## luzonite-type Ga3InN4, nitrogen antisite on the gallium site, μ_i fixed by the host's decomposition phases
r2SCAN with HSE06 band edges results
formation energy in the +2 charge state with the Fermi level at the valence band maximum: 4.70 eV
formation energy in the +1 charge state with the Fermi level at the valence band maximum: 5.71 eV
formation energy in the 0 charge state with the Fermi level at the valence band maximum: 6.54 eV
formation energy in the -1 charge state with the Fermi level at the valence band maximum: 8.52 eV

## Ca3Ti2O7 (space group Cmc21), F on O's site, site 8b at 0.2 0.19 0.52, in the growth that favours it most
r2SCAN with HSE06 band edges results
formation energy in the +1 charge state with the Fermi level at the valence band maximum: -3.80 eV
formation energy in the 0 charge state with the Fermi level at the valence band maximum: 0.25 eV

## Cu2MgS4Si (space group I-42m), silicon antisite on the magnesium site, defect formation energy minimized over growth conditions
r2SCAN with HSE06 band edges results
formation energy in the +2 charge state with the Fermi level at the valence band maximum: 0.49 eV
formation energy in the +1 charge state with the Fermi level at the valence band maximum: 1.46 eV
formation energy in the 0 charge state with the Fermi level at the valence band maximum: 2.62 eV
formation energy in the -1 charge state with the Fermi level at the valence band maximum: 4.96 eV
formation energy in the -2 charge state with the Fermi level at the valence band maximum: 7.55 eV

## S2W (space group P-6m2), sulfur antisite on the tungsten site, Wyckoff position 2h (1/3, 2/3, 0.32), at the chemical potential limit that most favours the defect
r2SCAN+rVV10 with HSE06 band edges results
remark: further charges may be stable
formation energy in the 0 charge state with the Fermi level at the valence band maximum: 3.48 eV
formation energy in the -1 charge state with the Fermi level at the valence band maximum: 4.40 eV
formation energy in the -2 charge state with the Fermi level at the valence band maximum: 5.71 eV

## Al2BaTe4 (space group P4/nbm), magnesium on the aluminum site, Wyckoff 2d, x = 0.75, y = 0.25, z = 0.5, most favourable chemical potentials for this defect
r2SCAN+rVV10 with HSE06 band edges results
remark: further charges may be stable
formation energy in the 0 charge state with the Fermi level at the valence band maximum: 1.02 eV
formation energy in the -1 charge state with the Fermi level at the valence band maximum: 1.40 eV

## TiFeRhAl (space group F-43m), Al vacancy, in the growth that favours it most
r2SCAN with HSE06 band edges results
remark: further charges may be stable
formation energy in the -3 charge state with the Fermi level at the valence band maximum: 5.18 eV

## AgAlMg2Te4 (space group I-42m), vanadium on the magnesium site, defect formation energy minimized over growth conditions
r2SCAN+rVV10 with HSE06 band edges results
remark: further charges may be stable
formation energy in the +1 charge state with the Fermi level at the valence band maximum: 0.09 eV
formation energy in the 0 charge state with the Fermi level at the valence band maximum: 1.09 eV
formation energy in the -1 charge state with the Fermi level at the valence band maximum: 3.60 eV
formation energy in the -2 charge state with the Fermi level at the valence band maximum: 6.91 eV

## antimonselite (Sb2Se3), selenium vacancy, growth environment most conducive to this defect, lattice site 4c (0.24, 0.25, 0.23)
r2SCAN+rVV10 with HSE06 band edges results
remark: further charges may be stable; The perfect crystal gains by a distortion that a defect or a carrier set off in another calculation, so it is probably unstable at 0 K, and these numbers are for the undistorted form; From another starting structure this defect rearranged the whole cell, so a lower form exists, its energies are upper limits, and its levels may be wrong
formation energy in the +2 charge state with the Fermi level at the valence band maximum: 0.40 eV
formation energy in the +1 charge state with the Fermi level at the valence band maximum: 0.54 eV
formation energy in the 0 charge state with the Fermi level at the valence band maximum: 0.38 eV

## As2PtSi3 (space group P1), tin on the arsenic site, 1a position (0.44, 0.69, 0.31), optimal growth conditions for forming this defect
r2SCAN with HSE06 band edges results
formation energy in the 0 charge state with the Fermi level at the valence band maximum: 1.52 eV
formation energy in the -1 charge state with the Fermi level at the valence band maximum: 1.53 eV

## AgP2S6Sc (space group P-31c), silver vacancy, defect formation energy minimized over growth conditions
r2SCAN+rVV10 with HSE06 band edges results
remark: further charges may be stable
formation energy in the 0 charge state with the Fermi level at the valence band maximum: 0.33 eV
formation energy in the -1 charge state with the Fermi level at the valence band maximum: 1.18 eV

## Ca3InP3 (space group Pnma), phosphorus self-interstitial, defect formation energy minimized over growth conditions
r2SCAN with HSE06 band edges results
remark: further charges may be stable
formation energy in the -3 charge state with the Fermi level at the valence band maximum: 7.11 eV

## AsGa4P3 (space group P-43m), oxygen on the arsenic site, defect formation energy minimized over growth conditions
r2SCAN with HSE06 band edges results
remark: further charges may be stable
formation energy in the +1 charge state with the Fermi level at the valence band maximum: 1.15 eV
formation energy in the 0 charge state with the Fermi level at the valence band maximum: 2.47 eV
formation energy in the -1 charge state with the Fermi level at the valence band maximum: 3.73 eV
formation energy in the -2 charge state with the Fermi level at the valence band maximum: 6.17 eV
formation energy in the -3 charge state with the Fermi level at the valence band maximum: 8.58 eV